Q: What does r2SCAN+rVV10 give for intermetallic CsMnBi in P4/nmm, no. 129?
A: The cell volume per atom is 35.1 Å3/atom.

Q: What does r2SCAN meta-GGA give for HfTaFe4 in F-43m?
A: The site magnetic moment (max.) is 2.39 Bohr magnetons, the spontaneous magnetization is 1.04 T, the Fermi-level spin polarization magnitude is 2 % and the magnetic energy difference ΔE = E_other − EFM (lowest-energy other order) is 147 meV per magnetic atom.

Task: estimate the r2SCAN meta-GGA result for BiNi2ScY4F in I4/mcm, no. 140.
Answer: theoretical density 6.18 g/cm^3, cohesion energy 4.74 eV/atom and DOS(EF) 0.608 per eV per atom

Task: estimate the r2SCAN+rVV10 result for CsZrBr3 (cesium zirconium bromide) in P-6m2, no. 187.
Answer: net magnetic moment μ 0.00 μ_B/atom

Task: estimate the r2SCAN with spin-orbit coupling result for RbTlCl2 in Fm-3m.
Answer: r²SCAN band gap including spin–orbit coupling 3.97 eV

Task: estimate the r2SCAN, from the elastic constants result for UMoB4 (uranium molybdenum boride) in Pbam, no. 55.
Answer: polycrystalline longitudinal sound velocity 7.06 km/s, polycrystalline shear wave velocity vs 4.48 km/s and ΘD (elastic) 666 K

Q: What does GGA-PBE give for Li4YNiSi2 in R-3m?
A: The cell volume per atom is 16.2 Å3/atom.

Task: estimate the r2SCAN meta-GGA result for ordered K0.5Na1.5PtAs2 in Amm2, no. 38.
Answer: theoretical VBM–CBM gap 0.06 eV